DFT results

| Compound | Symmetry | Case | Method | Remark | Result |
|---|---|---|---|---|---|
| Pd$_2$Ni$_3$PtSi$_4$ | #38 | - | GGA-PBEsol | - | K$_0$ 206 GPa |
| Ti$_2$SiMoC$_4$ | #156 | Pb substituting for Si (site 1 of 2), 1-in-6 replacement | DFT-LDA | doubtful: it includes the strain energy of another functional's geometry | substitution energy E$_{sub}$ 2.38 eV |
| Ti$_2$Ta$_2$NbRu$_5$ | #123 | - | MACE-MPA-0 (machine-learned potential) | without LO-TO splitting | highest-frequency Γ mode without LO–TO splitting 315 cm⁻¹ |
| BaSr$_2$Te$_3$ | #15 | - | HSE | - | K$_0$ 33 GPa |
| BeSnPAs | #24 | - | GGA-PBEsol | - | theoretical largest gap near E$_F$ 0.581 eV; theoretical electronic gap between occupied and empty levels 0.581 eV |
| ZrTi$_5$C$_6$ | #164 | neutral C monovacancy (site 2 of 3), 48-atom supercell, elemental reference states | DFT-LDA | doubtful: it includes the strain energy of another functional's geometry | ΔE$_f$ 1.00 eV |
| sodium hexafluorozirconate (Na$_2$ZrF$_6$) | #162 | neutral Zr antisite on the Na site, 27-atom supercell, elemental reference states | DFT-LDA | doubtful: it includes the strain energy of another functional's geometry | ΔE$_f$ 4.72 eV |
| Ca$_2$GeP$_2$(100) surface | #36 | film thickness 7.6 Å | WC | - | electron affinity 2.17 eV |
| Ca$_3$Zn | #63 | neutral Zn self-interstitial, cell size N$_{atoms}$ = 24 | AM05 | - | N(E) within ~0.4 eV of E$_F$ 1.022 states/eV per atom |
| CsMgTlCl$_6$ | #149 | - | HISS+SOC | - | theoretical minimum direct band gap 4.278 eV |
| ZrS2 | - | sheet | HSE | - | theoretical largest gap near E$_F$ 2.054 eV; theoretical electronic gap between occupied and empty levels 2.054 eV |
| Ir$_3$Rh$_2$ | #139 | Cu substituting for Rh, 1-in-10 replacement | vdW-DF-C09 | doubtful: it includes the strain energy of another functional's geometry | substitution energy E$_{sub}$ 0.56 eV |
| smirnite (Bi$_2$TeO$_5$) | - | Zr substituting for Bi (3-fold site), 1-in-8 replacement | SevenNet-0 (machine-learned potential) | doubtful: it includes the strain energy of another functional's geometry | substitution energy E$_{sub}$ -5.08 eV |
| Ga2Al3As4Sb | Imm2 | - | r²SCAN | doubtful | effective mass of electrons 0.12 m_0 |
| LaAuO$_3$(100) surface | #11 | film thickness 15.3 Å | r²SCAN | - | γ$_{surf}$ 0.68 J/m² |
| HfSnS$_4$ | #164 | neutral S monovacancy (site 2 of 4), 36-atom supercell, elemental reference states | r2SCAN+D3(BJ) | - | ΔE$_f$ 4.56 eV |